Relaxed structures from a DFT study of Pd on Ga's site in GaAs (F-43m)

They can include metastable forms, forms that only their symmetry keeps from distorting, and reference structures, such as a clean host or a free molecule. Many lattices were held, and may come from another functional. Learned potentials proposed many of the starting structures, and made any amorphous part.

A supercell with the defect (108 As, 107 Ga and 1 Pd atoms, net moment 3 μB), relaxed in HSE06:
216
Lattice="0 0 -17.0037 17.0042 0 0 0 -17.0043 0" pbc="T T T"
Pd 0.007 -0.008 -16.992
As 1.419 -15.58 -15.588
As 7.084 -15.587 -15.588
As 12.754 -15.588 -15.587
As 9.919 -12.753 -15.587
As 15.587 -12.754 -15.588
As 4.254 -12.75 -15.585
As 1.416 -9.918 -15.587
As 7.085 -9.918 -15.586
As 12.753 -9.919 -15.587
As 4.25 -7.084 -15.587
As 9.918 -7.085 -15.586
As 15.587 -7.084 -15.587
As 12.749 -4.254 -15.585
As 1.415 -4.246 -15.588
As 7.084 -4.25 -15.587
As 4.248 -1.416 -15.589
As 9.918 -1.416 -15.588
As 15.577 -1.418 -15.587
Ga 2.831 -17 -14.175
Ga 14.17 -17.002 -14.17
Ga 0.001 -14.17 -14.171
Ga 5.668 -14.17 -14.169
Ga 11.337 -14.17 -14.171
Ga 2.834 -11.334 -14.17
Ga 8.503 -11.337 -14.17
Ga 14.17 -11.337 -14.171
Ga 0 -8.501 -14.17
Ga 5.667 -8.501 -14.17
Ga 11.337 -8.503 -14.17
Ga 2.832 -5.665 -14.171
Ga 8.5 -5.667 -14.17
Ga 14.171 -5.669 -14.169
Ga 5.665 -2.832 -14.171
Ga 11.334 -2.834 -14.17
Ga 16.999 -2.83 -14.173
Ga 8.501 0 -14.17
As 4.253 -15.585 -12.751
As 9.918 -15.587 -12.753
As 15.586 -15.587 -12.755
As 7.085 -12.752 -12.753
As 12.753 -12.753 -12.753
As 1.42 -12.749 -12.75
As 4.251 -9.918 -12.753
As 9.919 -9.919 -12.753
As 15.587 -9.919 -12.754
As 1.417 -7.084 -12.754
As 7.084 -7.084 -12.753
As 12.753 -7.085 -12.753
As 9.918 -4.251 -12.753
As 15.585 -4.253 -12.751
As 4.249 -4.25 -12.754
As 1.415 -1.416 -12.757
As 7.084 -1.416 -12.754
As 12.749 -1.419 -12.751
Ga 11.334 -17.002 -11.334
Ga 2.834 -14.17 -11.335
Ga 8.502 -14.17 -11.335
Ga 14.17 -14.171 -11.336
Ga 5.668 -11.336 -11.336
Ga 11.337 -11.337 -11.336
Ga 17.002 -11.335 -11.334
Ga 2.834 -8.501 -11.337
Ga 8.502 -8.502 -11.336
Ga 14.17 -8.503 -11.335
Ga 0 -5.669 -11.335
Ga 5.667 -5.667 -11.337
Ga 11.336 -5.668 -11.336
Ga 2.832 -2.832 -11.339
Ga 8.5 -2.834 -11.337
Ga 14.17 -2.834 -11.336
Ga 0 0 -11.339
Ga 5.669 0 -11.335
As 1.416 -15.587 -9.92
As 7.085 -15.587 -9.918
As 12.753 -15.587 -9.919
As 4.251 -12.752 -9.919
As 9.919 -12.753 -9.919
As 15.587 -12.753 -9.919
As 1.418 -9.918 -9.919
As 7.085 -9.919 -9.919
As 12.753 -9.919 -9.919
As 4.251 -7.084 -9.919
As 9.919 -7.085 -9.919
As 15.587 -7.086 -9.918
As 7.084 -4.251 -9.919
As 12.752 -4.251 -9.919
As 1.416 -4.25 -9.92
As 4.25 -1.417 -9.92
As 9.918 -1.418 -9.919
As 15.587 -1.416 -9.92
Ga 8.503 -17.002 -8.501
Ga 0 -14.171 -8.502
Ga 5.668 -14.17 -8.501
Ga 11.337 -14.17 -8.501
Ga 2.834 -11.336 -8.501
Ga 8.502 -11.336 -8.502
Ga 14.17 -11.337 -8.501
Ga 5.668 -8.502 -8.502
Ga 11.336 -8.502 -8.502
Ga 17.002 -8.503 -8.501
Ga 2.833 -5.667 -8.503
Ga 8.502 -5.668 -8.502
Ga 14.17 -5.668 -8.502
Ga 0 -2.834 -8.503
Ga 5.667 -2.834 -8.503
Ga 11.336 -2.834 -8.502
Ga 2.834 0 -8.503
Ga 14.171 0 -8.502
As 4.25 -15.587 -7.086
As 9.92 -15.587 -7.084
As 15.587 -15.588 -7.085
As 1.417 -12.753 -7.085
As 7.085 -12.753 -7.085
As 12.754 -12.754 -7.084
As 4.251 -9.919 -7.085
As 9.919 -9.919 -7.085
As 15.587 -9.92 -7.084
As 1.417 -7.085 -7.086
As 7.085 -7.085 -7.085
As 12.753 -7.085 -7.085
As 4.251 -4.251 -7.086
As 9.919 -4.251 -7.085
As 15.587 -4.25 -7.085
As 1.416 -1.416 -7.086
As 7.085 -1.418 -7.086
As 12.753 -1.417 -7.085
Ga 5.67 -17.002 -5.669
Ga 2.834 -14.17 -5.668
Ga 8.503 -14.17 -5.667
Ga 14.171 -14.171 -5.666
Ga 0.001 -11.337 -5.667
Ga 5.668 -11.336 -5.667
Ga 11.337 -11.337 -5.667
Ga 2.834 -8.503 -5.668
Ga 8.502 -8.502 -5.668
Ga 14.17 -8.503 -5.667
Ga 5.668 -5.668 -5.668
Ga 11.337 -5.668 -5.668
Ga 17.001 -5.67 -5.669
Ga 2.834 -2.834 -5.67
Ga 8.503 -2.834 -5.668
Ga 14.17 -2.834 -5.667
Ga 0 -0.001 -5.666
Ga 11.337 -0.001 -5.667
As 1.418 -15.587 -4.251
As 7.085 -15.587 -4.251
As 12.755 -15.588 -4.25
As 4.251 -12.753 -4.251
As 9.92 -12.753 -4.25
As 1.417 -9.919 -4.251
As 7.085 -9.919 -4.251
As 12.753 -9.92 -4.25
As 4.251 -7.085 -4.252
As 9.919 -7.085 -4.251
As 15.587 -7.086 -4.251
As 1.419 -4.254 -4.254
As 7.085 -4.251 -4.252
As 12.753 -4.251 -4.251
As 4.254 -1.42 -4.254
As 9.919 -1.417 -4.251
As 15.587 -1.418 -4.25
As 15.587 -12.754 -4.25
Ga 0 -14.177 -2.829
Ga 5.668 -14.17 -2.834
Ga 11.338 -14.171 -2.833
Ga 2.834 -11.336 -2.834
Ga 8.503 -11.336 -2.834
Ga 14.171 -11.338 -2.833
Ga 0 -8.502 -2.833
Ga 5.669 -8.502 -2.834
Ga 11.336 -8.503 -2.834
Ga 2.834 -5.669 -2.834
Ga 8.502 -5.669 -2.834
Ga 14.171 -5.668 -2.833
Ga -0.001 -2.833 -2.833
Ga 5.669 -2.834 -2.834
Ga 11.336 -2.834 -2.834
Ga 2.833 0 -2.835
Ga 8.502 0 -2.833
Ga 14.177 -0.001 -2.83
As 4.25 -15.587 -1.418
As 9.919 -15.587 -1.417
As 15.599 -15.599 -1.407
As 1.417 -12.754 -1.417
As 7.085 -12.753 -1.418
As 12.755 -12.754 -1.417
As 4.251 -9.918 -1.417
As 9.92 -9.92 -1.417
As 15.588 -9.92 -1.416
As 1.417 -7.085 -1.417
As 7.085 -7.085 -1.417
As 12.753 -7.086 -1.417
As 4.253 -4.253 -1.419
As 9.918 -4.251 -1.417
As 15.587 -4.25 -1.416
As 1.417 -1.415 -1.423
As 7.084 -1.416 -1.417
As 12.753 -1.418 -1.418
Ga 2.834 -14.17 -0.001
Ga 8.502 -14.171 0
Ga 14.176 -14.177 0
Ga 0.001 -11.338 0
Ga 5.67 -11.334 -0.002
Ga 11.337 -11.337 0.001
Ga 2.834 -8.502 0.001
Ga 8.503 -8.503 -0.002
Ga 14.171 -8.503 0.001
Ga 0.001 -5.666 0.001
Ga 5.669 -5.669 0.001
Ga 11.334 -5.67 -0.002
Ga 2.83 -2.83 -0.005
Ga 8.501 -2.834 0
Ga 14.168 -2.834 -0.001
Ga 5.665 0 0
Ga 11.337 -0.001 0

A supercell with the defect (108 As, 107 Ga and 1 Pd atoms, net moment 1 μB), relaxed in HSE06:
216
Lattice="0 0 -17.0037 17.0042 0 0 0 -17.0043 0" pbc="T T T"
Ga 11.329 -17 -17.002
Ga 8.502 -14.169 -17.002
Ga 14.062 -14.063 -17.002
Ga 11.299 -11.299 -16.997
Ga 2.837 -8.505 -17.001
Ga 8.501 -8.502 -17.002
Ga 14.169 -8.502 -17.002
Ga 0.007 -5.678 -16.999
Ga 5.704 -5.704 -16.992
Ga 2.95 -2.949 -16.966
Ga 8.505 -2.837 -17
Ga 5.679 -0.008 -16.999
As 1.397 -15.639 -15.711
As 15.635 -1.394 -15.706
As 7.089 -15.589 -15.583
As 12.734 -15.567 -15.591
As 4.254 -12.75 -15.584
As 9.913 -12.749 -15.583
As 15.566 -12.733 -15.593
As 1.415 -9.917 -15.584
As 7.085 -9.921 -15.583
As 12.748 -9.913 -15.583
As 4.258 -7.096 -15.581
As 9.921 -7.085 -15.583
As 15.588 -7.089 -15.583
As 1.438 -4.282 -15.576
As 7.096 -4.258 -15.581
As 12.749 -4.254 -15.583
As 4.285 -1.439 -15.577
As 9.917 -1.416 -15.584
Ga 16.998 -14.208 -14.25
Ga 14.208 -16.996 -14.247
Ga 5.665 -14.175 -14.17
Ga 11.324 -14.167 -14.158
Ga 2.83 -11.34 -14.171
Ga 8.497 -11.339 -14.164
Ga 14.167 -11.324 -14.159
Ga 0.001 -8.503 -14.164
Ga 5.669 -8.511 -14.162
Ga 11.339 -8.498 -14.164
Ga 2.843 -5.691 -14.151
Ga 8.511 -5.669 -14.162
Ga 14.175 -5.666 -14.17
Ga 0.005 -2.813 -14.23
Ga 5.691 -2.843 -14.15
Ga 11.339 -2.831 -14.17
Ga 2.812 -0.007 -14.234
Ga 8.503 -0.001 -14.163
As 4.231 -15.598 -12.781
As 15.594 -15.595 -12.787
As 1.405 -12.783 -12.792
As 12.751 -12.752 -12.752
As 9.918 -9.919 -12.752
As 7.086 -7.087 -12.75
As 15.598 -4.232 -12.78
As 1.415 -1.417 -12.784
As 12.782 -1.406 -12.791
As 9.914 -15.587 -12.743
As 7.08 -12.757 -12.748
As 4.247 -9.926 -12.748
As 15.587 -9.914 -12.743
As 1.418 -7.095 -12.739
As 12.757 -7.08 -12.748
As 4.256 -4.256 -12.748
As 9.925 -4.247 -12.747
As 7.095 -1.418 -12.739
Ga 11.357 -17.002 -11.35
Ga 2.824 -14.182 -11.354
Ga 14.178 -14.178 -11.354
Ga 17.001 -11.357 -11.351
Ga 14.182 -2.824 -11.354
Ga 0.004 -0.003 -11.358
Ga 8.494 -14.173 -11.326
Ga 5.662 -11.344 -11.331
Ga 11.335 -11.336 -11.333
Ga 2.833 -8.513 -11.324
Ga 8.503 -8.503 -11.334
Ga 14.172 -8.494 -11.326
Ga 0.002 -5.654 -11.346
Ga 5.671 -5.671 -11.33
Ga 11.343 -5.663 -11.33
Ga 2.829 -2.829 -11.35
Ga 8.513 -2.833 -11.323
Ga 5.653 -0.002 -11.346
As 1.411 -15.593 -9.926
As 7.069 -15.591 -9.919
As 12.765 -15.589 -9.924
As 4.238 -12.766 -9.926
As 9.918 -12.754 -9.918
As 15.589 -12.766 -9.924
As 1.413 -9.938 -9.92
As 7.082 -9.921 -9.92
As 12.754 -9.918 -9.918
As 4.25 -7.087 -9.915
As 9.921 -7.083 -9.92
As 15.591 -7.07 -9.919
As 7.086 -4.25 -9.914
As 1.416 -4.242 -9.922
As 12.766 -4.239 -9.925
As 4.241 -1.416 -9.922
As 9.938 -1.413 -9.919
As 15.593 -1.412 -9.926
Ga 8.501 -17.002 -8.507
Ga -0.001 -14.181 -8.498
Ga 5.651 -14.178 -8.497
Ga 11.341 -14.172 -8.508
Ga 2.826 -11.354 -8.496
Ga 8.499 -11.337 -8.502
Ga 14.172 -11.341 -8.508
Ga 5.667 -8.506 -8.501
Ga 11.337 -8.499 -8.502
Ga 17.002 -8.501 -8.507
Ga 2.831 -5.663 -8.504
Ga 8.505 -5.667 -8.501
Ga 14.178 -5.652 -8.497
Ga 0.002 -2.825 -8.498
Ga 5.662 -2.832 -8.504
Ga 11.354 -2.826 -8.496
Ga 2.825 -0.002 -8.498
Ga 14.181 0.001 -8.498
As 4.234 -15.591 -7.07
As 9.921 -15.588 -7.091
As 15.591 -15.592 -7.069
As 1.412 -12.77 -7.07
As 7.076 -12.757 -7.092
As 12.755 -12.755 -7.088
As 4.246 -9.927 -7.091
As 9.917 -9.918 -7.088
As 15.588 -9.921 -7.091
As 1.416 -7.079 -7.085
As 7.085 -7.086 -7.087
As 12.756 -7.076 -7.092
As 4.247 -4.247 -7.082
As 9.927 -4.247 -7.091
As 15.591 -4.234 -7.07
As 1.411 -1.411 -7.07
As 7.079 -1.416 -7.085
As 12.77 -1.412 -7.07
Ga 11.341 -16.998 -5.666
Ga 8.498 -14.171 -5.679
Ga 14.169 -14.169 -5.66
Ga 5.662 -11.342 -5.67
Ga 11.335 -11.335 -5.674
Ga 16.998 -11.341 -5.666
Ga 2.832 -8.506 -5.676
Ga 8.502 -8.502 -5.669
Ga 14.171 -8.498 -5.679
Ga 0.002 -5.656 -5.656
Ga 5.668 -5.668 -5.672
Ga 11.342 -5.662 -5.67
Ga 2.831 -2.831 -5.657
Ga 8.506 -2.832 -5.676
Ga 5.657 -0.002 -5.657
Ga 2.814 -14.19 -5.631
Ga 14.19 -2.814 -5.63
Ga 0 0 -5.634
As 7.087 -15.589 -4.257
As 9.908 -12.75 -4.263
As 1.415 -9.919 -4.257
As 7.08 -9.922 -4.258
As 12.749 -9.908 -4.263
As 4.252 -7.092 -4.261
As 9.922 -7.08 -4.257
As 15.589 -7.087 -4.256
As 7.093 -4.252 -4.261
As 9.919 -1.415 -4.257
As 1.396 -15.6 -4.187
As 12.751 -15.581 -4.242
As 4.247 -12.757 -4.247
As 15.58 -12.75 -4.242
As 1.421 -4.238 -4.224
As 12.757 -4.247 -4.246
As 4.239 -1.422 -4.226
As 15.6 -1.396 -4.185
Ga 14.172 -16.964 -2.778
Ga 5.675 -14.171 -2.839
Ga 11.321 -14.162 -2.841
Ga 16.963 -14.172 -2.777
Ga 2.83 -11.333 -2.837
Ga 8.497 -11.335 -2.839
Ga 14.162 -11.321 -2.841
Ga 0 -8.504 -2.837
Ga 5.668 -8.506 -2.837
Ga 11.335 -8.498 -2.839
Ga 2.84 -5.682 -2.835
Ga 8.506 -5.668 -2.837
Ga 14.171 -5.674 -2.838
Ga 0.019 -2.815 -2.759
Ga 5.682 -2.841 -2.835
Ga 11.333 -2.83 -2.837
Ga 2.819 -0.019 -2.762
Ga 8.504 0 -2.837
As 4.269 -15.585 -1.412
As 9.914 -15.584 -1.42
As 7.087 -12.753 -1.418
As 1.414 -12.742 -1.415
As 12.684 -12.684 -1.438
As 4.25 -9.92 -1.418
As 9.902 -9.902 -1.426
As 15.584 -9.914 -1.42
As 1.42 -7.092 -1.418
As 7.099 -7.099 -1.424
As 12.753 -7.086 -1.418
As 4.315 -4.315 -1.432
As 9.92 -4.25 -1.418
As 15.585 -4.269 -1.409
As 7.092 -1.42 -1.418
As 12.742 -1.415 -1.415
As 15.483 -15.482 -1.313
As 1.527 -1.52 -1.27
Pd 0 -0.001 -0.218
Ga 2.845 -14.161 -0.018
Ga 5.67 -11.336 -0.005
Ga 17 -11.329 0.001
Ga 11.336 -5.67 -0.005
Ga 14.158 -2.843 -0.015
